Computed values

At the MACE-MPA-0+D3(BJ) (machine-learned potential) level, Ga2Al2SbAs3 (Pmm2, no. 25) (remark: without LO-TO splitting) shows a highest Γ-point phonon frequency of 347 cm⁻¹. At the PBEsol level, Sr4SeS2Te (Pmmm) (on the lattice of Ba4SeS2Te) (remark: without LO-TO splitting) shows a highest Γ-point phonon frequency of 180 cm⁻¹. According to HSE06, CaCuAs (P63/mmc) (remark: without LO-TO splitting) has a highest Γ-point phonon frequency of 249 cm⁻¹. According to HSE06, AuPdPtHf (I-4m2, no. 119) (with the lattice vectors of HfPtPdCu) (remark: without LO-TO splitting) has a highest Γ-point phonon frequency of 196 cm⁻¹. At the PET-OMat-S (machine-learned potential) level, Ba2PBr (R-3m) (on the lattice of Ba2PCl) (remark: without LO-TO splitting) shows a highest Γ-point phonon frequency of 214 cm⁻¹. At the HSE06 level, ScYGe2O7 (C2, no. 5) (ε_biax = -2.4% in the (001) plane, all other strains zero) (remark: without LO-TO splitting) shows a highest Γ-point phonon frequency of 969 cm⁻¹. At the PBEsol level, BiTa2K3O9 (P-3m1, no. 164) (under biaxial strain of +2.25% in the (0001) plane) (remark: without LO-TO splitting) shows a highest Γ-point phonon frequency of 828 cm⁻¹. According to PBEsol, stannite SnHgCu2Se4 (I-42m, no. 121) (remark: without LO-TO splitting) has a highest Γ-point phonon frequency of 224 cm⁻¹.